r2SCAN meta-GGA predicts that BaPdCuIn (R3m) has an imaginary part of the dielectric constant due to interband transitions at 3 eV of 4.6 and an imaginary part of the dielectric constant due to interband transitions at 5 eV of 3.5.

r2SCAN meta-GGA predicts that Ba₂Al₂Ge₃ (C2/m, monoclinic) has an imaginary part of the dielectric constant due to interband transitions at 3 eV of 16 and an imaginary part of the dielectric constant due to interband transitions at 5 eV of 7.9.

r2SCAN+rVV10 predicts that BaTiSe₃ (Cmc2₁, orthorhombic) has an imaginary part of the dielectric constant due to interband transitions at 0.5 eV of 4.9, an imaginary part of the dielectric constant due to interband transitions at 0.75 eV of 14, an imaginary part of the dielectric constant due to interband transitions at 1 eV of 5.0, an imaginary part of the dielectric constant due to interband transitions at 1.25 eV of 3.3, an imaginary part of the dielectric constant due to interband transitions at 1.5 eV of 4.0 and an imaginary part of the dielectric constant due to interband transitions at 2 eV of 9.1.

r2SCAN meta-GGA gives Ba₄Zn (Pm-3m, cubic) an imaginary part of the dielectric constant due to interband transitions at 3 eV of 2.7 and an imaginary part of the dielectric constant due to interband transitions at 5 eV of 2.5.

r2SCAN meta-GGA predicts that Au₃InSb₂ (I4/mmm, tetragonal) has an imaginary part of the dielectric constant due to interband transitions at 3 eV of 7.0 and an imaginary part of the dielectric constant due to interband transitions at 5 eV of 3.7.

r2SCAN meta-GGA gives HfPd7Sb2 (I4/mmm) an imaginary part of the dielectric constant due to interband transitions at 0.5 eV of 32, an imaginary part of the dielectric constant due to interband transitions at 0.75 eV of 38, an imaginary part of the dielectric constant due to interband transitions at 1 eV of 48, an imaginary part of the dielectric constant due to interband transitions at 1.25 eV of 27, an imaginary part of the dielectric constant due to interband transitions at 1.5 eV of 22 and an imaginary part of the dielectric constant due to interband transitions at 2 eV of 31.

r2SCAN meta-GGA gives ScAu₂Al (P6₃/mmc, hexagonal) an imaginary part of the dielectric constant due to interband transitions at 3 eV of 14 and an imaginary part of the dielectric constant due to interband transitions at 5 eV of 9.4.

r2SCAN meta-GGA predicts that SrFe₆Ge₆ (P6/mmm, hexagonal) has an imaginary part of the dielectric constant due to interband transitions at 0.5 eV of 56, an imaginary part of the dielectric constant due to interband transitions at 0.75 eV of 49, an imaginary part of the dielectric constant due to interband transitions at 1 eV of 35, an imaginary part of the dielectric constant due to interband transitions at 1.25 eV of 30, an imaginary part of the dielectric constant due to interband transitions at 1.5 eV of 25 and an imaginary part of the dielectric constant due to interband transitions at 2 eV of 20.

r2SCAN meta-GGA predicts that PrCuAl₃ (I4mm, tetragonal) has an imaginary part of the dielectric constant due to interband transitions at 0.5 eV of 43, an imaginary part of the dielectric constant due to interband transitions at 0.75 eV of 34, an imaginary part of the dielectric constant due to interband transitions at 1 eV of 29, an imaginary part of the dielectric constant due to interband transitions at 1.25 eV of 34, an imaginary part of the dielectric constant due to interband transitions at 1.5 eV of 29 and an imaginary part of the dielectric constant due to interband transitions at 2 eV of 27.

r2SCAN meta-GGA predicts that Mn₂Co₄GaSi (R-3m, rhombohedral) has an imaginary part of the dielectric constant due to interband transitions at 3 eV of 26 and an imaginary part of the dielectric constant due to interband transitions at 5 eV of 7.3.

r2SCAN meta-GGA gives Sc2Si (P4/nmm) an imaginary part of the dielectric constant due to interband transitions at 3 eV of 10 and an imaginary part of the dielectric constant due to interband transitions at 5 eV of 9.0.

r2SCAN meta-GGA predicts that MgRh₂Si₂ (I4/mmm, tetragonal) has an imaginary part of the dielectric constant due to interband transitions at 3 eV of 9.5 and an imaginary part of the dielectric constant due to interband transitions at 5 eV of 7.8.

r2SCAN meta-GGA gives MgRh₅ (Cmmm, orthorhombic) an imaginary part of the dielectric constant due to interband transitions at 0.5 eV of 171, an imaginary part of the dielectric constant due to interband transitions at 0.75 eV of 122, an imaginary part of the dielectric constant due to interband transitions at 1 eV of 86, an imaginary part of the dielectric constant due to interband transitions at 1.25 eV of 66, an imaginary part of the dielectric constant due to interband transitions at 1.5 eV of 48 and an imaginary part of the dielectric constant due to interband transitions at 2 eV of 31.

r2SCAN meta-GGA gives Ti₄IrAl (C2/m, monoclinic) an imaginary part of the dielectric constant due to interband transitions at 3 eV of 17 and an imaginary part of the dielectric constant due to interband transitions at 5 eV of 9.6.

r2SCAN meta-GGA predicts that ZrTaSn (P4/nmm, tetragonal) has an imaginary part of the dielectric constant due to interband transitions at 0.5 eV of 49, an imaginary part of the dielectric constant due to interband transitions at 0.75 eV of 38, an imaginary part of the dielectric constant due to interband transitions at 1 eV of 32, an imaginary part of the dielectric constant due to interband transitions at 1.25 eV of 28, an imaginary part of the dielectric constant due to interband transitions at 1.5 eV of 22 and an imaginary part of the dielectric constant due to interband transitions at 2 eV of 18.

r2SCAN meta-GGA gives In₈GaSn₆ (R-3, rhombohedral) an imaginary part of the dielectric constant due to interband transitions at 0.5 eV of 164, an imaginary part of the dielectric constant due to interband transitions at 0.75 eV of 132, an imaginary part of the dielectric constant due to interband transitions at 1 eV of 98, an imaginary part of the dielectric constant due to interband transitions at 1.25 eV of 82, an imaginary part of the dielectric constant due to interband transitions at 1.5 eV of 61 and an imaginary part of the dielectric constant due to interband transitions at 2 eV of 28.

r2SCAN meta-GGA gives MgRu₂Si (Cmcm, orthorhombic) an imaginary part of the dielectric constant due to interband transitions at 0.5 eV of 46, an imaginary part of the dielectric constant due to interband transitions at 0.75 eV of 37, an imaginary part of the dielectric constant due to interband transitions at 1 eV of 23, an imaginary part of the dielectric constant due to interband transitions at 1.25 eV of 22, an imaginary part of the dielectric constant due to interband transitions at 1.5 eV of 23 and an imaginary part of the dielectric constant due to interband transitions at 2 eV of 21.

r2SCAN meta-GGA gives KThCu₂P₂ (P-3m1, trigonal) an imaginary part of the dielectric constant due to interband transitions at 3 eV of 10 and an imaginary part of the dielectric constant due to interband transitions at 5 eV of 6.0.

r2SCAN meta-GGA gives Ca2ZnGa7 (P-4m2) an imaginary part of the dielectric constant due to interband transitions at 0.5 eV of 30, an imaginary part of the dielectric constant due to interband transitions at 0.75 eV of 19, an imaginary part of the dielectric constant due to interband transitions at 1 eV of 14, an imaginary part of the dielectric constant due to interband transitions at 1.25 eV of 17, an imaginary part of the dielectric constant due to interband transitions at 1.5 eV of 24 and an imaginary part of the dielectric constant due to interband transitions at 2 eV of 34.

r2SCAN meta-GGA predicts that Ti₂TaNb₈ (C2/m, monoclinic) has an imaginary part of the dielectric constant due to interband transitions at 0.5 eV of 176, an imaginary part of the dielectric constant due to interband transitions at 0.75 eV of 66, an imaginary part of the dielectric constant due to interband transitions at 1 eV of 34, an imaginary part of the dielectric constant due to interband transitions at 1.25 eV of 24, an imaginary part of the dielectric constant due to interband transitions at 1.5 eV of 19 and an imaginary part of the dielectric constant due to interband transitions at 2 eV of 14.

r2SCAN meta-GGA predicts that Th₂Au (I4/mcm, tetragonal) has an imaginary part of the dielectric constant due to interband transitions at 3 eV of 7.9 and an imaginary part of the dielectric constant due to interband transitions at 5 eV of 6.6.

r2SCAN meta-GGA gives HfZr₂Ni₄Ge₄ (Immm, orthorhombic) an imaginary part of the dielectric constant due to interband transitions at 0.5 eV of 47, an imaginary part of the dielectric constant due to interband transitions at 0.75 eV of 34, an imaginary part of the dielectric constant due to interband transitions at 1 eV of 30, an imaginary part of the dielectric constant due to interband transitions at 1.25 eV of 29, an imaginary part of the dielectric constant due to interband transitions at 1.5 eV of 25 and an imaginary part of the dielectric constant due to interband transitions at 2 eV of 20.

r2SCAN meta-GGA predicts that ZrZnGe (I4/mmm) has an imaginary part of the dielectric constant due to interband transitions at 0.5 eV of 32, an imaginary part of the dielectric constant due to interband transitions at 0.75 eV of 24, an imaginary part of the dielectric constant due to interband transitions at 1 eV of 23, an imaginary part of the dielectric constant due to interband transitions at 1.25 eV of 23, an imaginary part of the dielectric constant due to interband transitions at 1.5 eV of 21 and an imaginary part of the dielectric constant due to interband transitions at 2 eV of 17.

r2SCAN meta-GGA predicts that Nb4NiAs (P4/mcc) has an imaginary part of the dielectric constant due to interband transitions at 3 eV of 20 and an imaginary part of the dielectric constant due to interband transitions at 5 eV of 11.

r2SCAN meta-GGA predicts that antiperovskite Ni₃ZnN has an imaginary part of the dielectric constant due to interband transitions at 0.5 eV of 66, an imaginary part of the dielectric constant due to interband transitions at 0.75 eV of 16, an imaginary part of the dielectric constant due to interband transitions at 1 eV of 12, an imaginary part of the dielectric constant due to interband transitions at 1.25 eV of 11, an imaginary part of the dielectric constant due to interband transitions at 1.5 eV of 15 and an imaginary part of the dielectric constant due to interband transitions at 2 eV of 12.

r2SCAN meta-GGA predicts that CuAuZnAl (F-43m, cubic) has an imaginary part of the dielectric constant due to interband transitions at 3 eV of 14 and an imaginary part of the dielectric constant due to interband transitions at 5 eV of 4.7.

r2SCAN meta-GGA gives DyZnTl (P6₃/mmc, hexagonal) an imaginary part of the dielectric constant due to interband transitions at 0.5 eV of 82, an imaginary part of the dielectric constant due to interband transitions at 0.75 eV of 44, an imaginary part of the dielectric constant due to interband transitions at 1 eV of 20, an imaginary part of the dielectric constant due to interband transitions at 1.25 eV of 24, an imaginary part of the dielectric constant due to interband transitions at 1.5 eV of 24 and an imaginary part of the dielectric constant due to interband transitions at 2 eV of 16.

r2SCAN meta-GGA predicts that ScCoB2 (Pnma) has an imaginary part of the dielectric constant due to interband transitions at 3 eV of 14 and an imaginary part of the dielectric constant due to interband transitions at 5 eV of 9.4.

r2SCAN meta-GGA predicts that Ca₂Mg₂Zn (C2/c, monoclinic) has an imaginary part of the dielectric constant due to interband transitions at 3 eV of 3.8 and an imaginary part of the dielectric constant due to interband transitions at 5 eV of 3.4.

r2SCAN meta-GGA gives Ag₄ZnGa₃ (Immm, orthorhombic) an imaginary part of the dielectric constant due to interband transitions at 0.5 eV of 82, an imaginary part of the dielectric constant due to interband transitions at 0.75 eV of 68, an imaginary part of the dielectric constant due to interband transitions at 1 eV of 60, an imaginary part of the dielectric constant due to interband transitions at 1.25 eV of 40, an imaginary part of the dielectric constant due to interband transitions at 1.5 eV of 38 and an imaginary part of the dielectric constant due to interband transitions at 2 eV of 19.

r2SCAN meta-GGA gives Sc2RuGaC (P4/mmm) an imaginary part of the dielectric constant due to interband transitions at 0.5 eV of 23, an imaginary part of the dielectric constant due to interband transitions at 0.75 eV of 13, an imaginary part of the dielectric constant due to interband transitions at 1 eV of 14, an imaginary part of the dielectric constant due to interband transitions at 1.25 eV of 16, an imaginary part of the dielectric constant due to interband transitions at 1.5 eV of 22 and an imaginary part of the dielectric constant due to interband transitions at 2 eV of 18.

r2SCAN meta-GGA predicts that Sr₂CuAuAl₄ (Amm2, orthorhombic) has an imaginary part of the dielectric constant due to interband transitions at 3 eV of 12 and an imaginary part of the dielectric constant due to interband transitions at 5 eV of 4.5.